Calculations on an O atom (bonded to 3 In and 1 Zn; 3.60 Å from the defect) at an O vacancy holding one H (charge -1; as H on metal; the missing O was bonded to 1 In and 3 Zn; nearest metals Zn at 1.6 Å, Zn at 1.9 Å, In at 2.1 Å, Zn at 2.5 Å and Zn at 3.1 Å) in a-InZnO (In:Zn = 1:5) with LAK on r2SCAN geometries (remark: such values missed their lab check; a learned potential made the glass; it may ionize in a larger cell; metals trap two of the electrons, and in HSE06 such forms are almost never as stable as charge +1) yield a C_Q (e²qQ/h) of ¹⁷O of 2.76 MHz.
Calculations on the etch step (*N)SiF3 + HF(g) → *NH + SiF4(g) (HF breaking the last Si-N back bond, with a neighbouring group of the surface as the proton's relay; once the site has reacted with 2 HF; the site also has a dative bond to *NH2) on a-Si3N4 surface model with 4.3 NH2 sites and 4.3 NH sites per nm² (scission of the 1.73 Å bond at five-coordinate Si, initially bound to F (1.61, 1.61, 1.63 Å) and N (1.73, 2.15 Å), 1.16 nm² cell) with rev-vdW-DF2//r2SCAN+rVV10 (remark: not checked against measurements; one patch of a glass that a learned potential made; one site of one small amorphous model; the surface is metastable, as it has a lower form) yield an energy of adsorption before reaction (negative = favourable) of -0.85 eV.